Calculated properties

We ran r2SCAN+rVV10 on the reaction Ge-Se + HCl → Ge-Cl + H-Se of one molecule with one Ge-Se bond in GeSe with an amorphous structure (at one 2.43 Å bond picked as typical, with the attacked Ge bonded to 2 Se and 1 Ge, and the leaving Se to 2 Ge at an angle of 104° to the bond, in the product) (remark: a learned potential made the glass; the attacked bond doesn't fully break) and found that its partial charge of the attacked germanium from Bader analysis is 0.71 e, its Bader charge on the leaving Se atom is -0.27 e, its AIM charge on the chlorine atom from the reactant molecule is -0.63 e and its Bader charge of the transferred hydrogen is -0.04 e.
When silver cluster (n = 6) on a bare RuAl(110) substrate (minimum-energy configuration found, non-reacted with the surface) is calculated with RPBE (remark: the same calculation in r2SCAN+rVV10 missed its lab check; a larger cell may hold a lower, longer shape), the cluster binding energy per atom vs. separated adatoms on the surface (positive = bound) is 0.16 eV, the E_(N−1) + E1 − EN (adsorbed clusters and isolated adatom) is 0.30 eV, the energy per atom relative to the bulk metal is -0.14 eV, the average energy per atom needed to remove all atoms of the cluster from the surface to vacuum as free atoms is 2.16 eV, the E_frag (4 + 2 atoms, fragments adsorbed) is 0.37 eV and the E_frag (3 + 3 atoms, fragments adsorbed) is 0.49 eV.